Calculated properties

[DFT-r2SCAN] the asymmetric 21.8° grain boundary (1 -5 3)/(1 -17 5) (Σ21) in fcc Rh (remark: not checked against measurements): grain boundary energy (γgb) = 1.39 J m⁻²
[DFT-r2SCAN] monoclinic ZrO2 (P21/c), interstitial H, charge +1: shortest H–Zr interatomic distance = 2.38 Å, H–Zr stretching force constant for the nearest Zr atom = 2.5 eV/Å², separation between hydrogen and its 4th closest neighboring oxygen atom = 2.51 Å, spring constant along the line from hydrogen to the 4th closest oxygen atom = -0.6 eV/Å²
[DFT-HSE06] Ta_Mo with adjacent adsorbed H in monolayer 2H-MoTe2 without substrate (remark: the same atoms are lower as another defect; such sites, shapes and spins missed their lab check): nearest-neighbor H–Ta distance in charge state -1 = 1.86 Å, net Bader charge of H in the -1 charge state = -0.26 e
[rev-vdW-DF2//r2SCAN+rVV10] AlF3 in the amorphous phase, reaction Al* + F* + HI(g) → AlI* + HF(g) at a top Al atom (originally bonded to 5 F), 1.39 nm² cell (remark: not checked against measurements; one site of one small amorphous model): energy change on ligand uptake = 0.50 eV
[DFT-PBEsol] amorphous Al3Y, melt-quenched (remark: a learned potential made the glass): typical nearest Y–Y distance = 3.55 Å, typical Y-to-nearest-Al distance = 2.96 Å, typical nearest Al–Al distance = 2.64 Å
[DFT-r2SCAN] O vacancy near the interface of HfO2 on SiO2 on Si(001), 0.5 Å into the amorphous SiO2 from interface 2, the first interface of SiO2 with HfO2, at a site bonded to 2 Hf + 1 Si (remark: one site in one model; one charge is only metastable; the defect moves or rebonds away from this site; a nearby site is lower; a lower state of another sort isn't counted; the same calculation in HSE06 missed its lab check): (+2/+1) charge transition level above the Si VBM = 1.30 eV
[r2SCAN+rVV10] NH2/NH-terminated β-Si3N4(0001) (6.0 NH2 nm⁻², 6.0 NH nm⁻²), band of the N-H stretch of weakly hydrogen-bonded NH bonded to two Si (2 modes per cell) at the reacting site before the step N-H* + SiH2I2 → N-SiH2I* + HI, 1.5 nm² cell: average interatomic distance in the bonds that stretch = 1.021 Å, Cartesian force constant of the bonded pair projected onto the bond axis = 38.1 eV/Å², hydrogen-bonding distance r(H···N) = 2.24 Å
[ωB97M-V//ωB97X-D3(BJ)] formation of the Ru(CO)2⁺/Br⁻ ion pair in electron collisions with free RuBr(CO)2 molecules (remark: not checked against measurements): thermodynamic threshold energy at 0 K = 7.40 eV
[r2SCAN on HSE06 geometries] GaN, N monovacancy complexed with a Fe-for-Ga substitution, charge +3, spin 5/2, about C3v symmetry, nucleus: Ga with 4 N at 1.91 to 2.00 Å and 1 Fe at 2.71 Å, 2.71 Å from the atom with the most spin, mean of 3 alike: net spin within the atom's Voronoi cell = 0.004 electrons
[harmonic transition-state theory on RPBE//rev-vdW-DF2] splitting of chemisorbed CH3CHCHC into adsorbed CH2CHCHC and a hydrogen adatom on Al-terminated RuAl(100) (remark: the barrier may be too low, as DFT didn't follow the whole path): log₁₀ of the forward rate constant kf (s⁻¹) at 200 °C = -0.2, log₁₀ of the forward rate constant kf (s⁻¹) at 300 °C = 2.1, log₁₀ of the forward rate constant kf (s⁻¹) at 400 °C = 3.7, common logarithm of the rate constant of the back reaction in s⁻¹ per site, at 300 °C and unit coverages = 4.6
[RPA@PBEsol//r2SCAN+rVV10] TiCl4 adsorbed on hydroxylated monoclinic HfO2(-111), with 2.3 terminal OH, 2.3 bridging OH and 2.3 H2O per nm², coverage 0.76 per nm², intact (remark: not checked against measurements; partly dissociated, with a bond stretched by over 18%; a bond of the surface opens): adsorbate binding energy Eb (more negative = stronger binding) = -2.02 eV
[rev-vdW-DF2//r2SCAN+rVV10] W (110), bare, reaction Ru(tmm)(CO)3 → C7H5O3Ru* + H* (by C-H scission; Ru(tmm)(CO)3 = tricarbonyl(trimethylenemethane)ruthenium) at a full inhibitor layer of butanethiol (bound by BuSH → C4H9* + S* + ½ H2; 2.7 per nm²), 1.48 nm² cell (remark: not checked against measurements; an unconfirmed saddle; the inhibitors move aside, over an unknown barrier): ETS relative to the separated reactants = 0.69 eV, Ea from the adsorbed state = 1.20 eV, increase in TS energy caused by the inhibitor, relative to the uninhibited surface, each at its best site = 5.69 eV
[transition-state theory on rev-vdW-DF2//r2SCAN+rVV10] Si(100)-(2×1), with one H on each dimer atom, reaction PH2(tBu) → PH2* + tBu* (opening one of the surface's Si-Si bonds; PH2(tBu) = (tert-butyl)phosphine), 1.18 nm² cell, gas at 10 Pa (remark: this method missed its lab check on sticking probabilities; with estimated vibrations): log10 of the net rate per site in s⁻¹ at 150 °C, ignoring competing reactions = -21.2, log10 of the net rate per site in s⁻¹ at 250 °C, ignoring competing reactions = -17.2, log10 of the net rate per site in s⁻¹ at 350 °C, ignoring competing reactions = -14.4, log10 of the net rate per site in s⁻¹ at 450 °C, ignoring competing reactions = -12.6
[r2SCAN on HSE06 geometries] 4H-SiC (P63mc, no. 186), interstitial Ti, 4H polytype, charge +3, spin 1/2, about Cs symmetry, nucleus: Si with 4 C at 1.84 to 1.97 Å and 1 Ti at 2.54 Å, 2.54 Å from the atom with the most spin (remark: a mean over unlike nuclei or directions): net spin within the atom's Voronoi cell = 0.019 electrons
[rev-vdW-DF2] elementary step CHCHCCH* + * → CHCHCC* + H* on Cu(111): C–H distance in the transition state, breaking bond = 1.57 Å, TS imaginary mode frequency with a frozen slab (absolute value) = 1105 1/cm, net Bader charge on the adsorbate in the activated complex = -0.93 e, zero-point energy correction to the forward activation energy = -0.17 eV
[r2SCAN+rVV10] tetragonal (P42/nmc) HfO2 with La on 9.38% of the cation sites and P on 9.38% of the cation sites, stress-free, one quasi-random Hf26La3P3O64 cell (remark: not checked against measurements; the tetragonal cell is distorted, and is tetragonal only on average): computed VBM–CBM gap (counting any defect levels) = 4.65 eV
[scalar-relativistic LDA] isolated Pd⁰–Ir⁰ atom pair, lowest electronic state found, relative to the separate atoms (remark: not checked against measurements): pair interaction energy at an interatomic distance of 0.9 Å = 414.2 eV, pair interaction energy at an interatomic distance of 1 Å = 249.5 eV
[ωB97M(2)//PBE0-D3(BJ)] gas-phase reaction VCl3(OEt) → VCl3 + OEt (remark: not checked against measurements): bond dissociation enthalpy at 298 K = 346.5 kJ/mol
[r2SCAN-D4//ωB97X-D3(BJ)] gas-phase ion-pair formation e⁻ + Mo(O)Me → MoMe⁺ + O⁻ + e⁻ (remark: not checked against measurements): thermodynamic threshold energy at 0 K = 12.15 eV
[rev-vdW-DF2] Ru(dmpd)2 adsorbed on Ru(0001) precovered with 3.8 NH per nm², 1.59 nm² cell, dmpd: 2,4-dimethylpentadienyl: net QTAIM charge on the adsorbate = -0.19 e, ΔWF on adsorption = -0.53 eV, maximum harmonic vibrational wavenumber of the adsorbate = 3119 1/cm
[rev-vdW-DF2] In adatom on a freestanding 2H-WSe2 monolayer (remark: not checked against measurements): E_f(q = 0), referenced to bulk In = 1.46 eV
[rev-vdW-DF2] CH3CH(CH2)NCH(ads) on CoAl(110) with Al/Co termination (remark: this method missed its lab check): ΔE_form with CH4, NH3 and H2 gases as the energy reference = 2.86 eV
[RPBE on r2SCAN+rVV10 geometries] lone rhenium adatom on suspended monolayer 1H-MoS2 with a molybdenum monovacancy (remark: the same calculation in r2SCAN+rVV10 missed its lab check; a second code binds it more weakly): depth of the deepest binding site below the free-atom energy (positive if bound) = 12.03 eV
[rev-vdW-DF2] Ni(111) surface with adsorbed Ni(cyclo[CCHCHCHCH])(NO) (remark: a ligand is bound by another atom than usual): net QTAIM charge on the adsorbate = -0.98 e, adsorbate-induced work function change, one adsorbate per 0.85 nm² = -0.76 eV, maximum harmonic vibrational wavenumber of the adsorbate = 3091 1/cm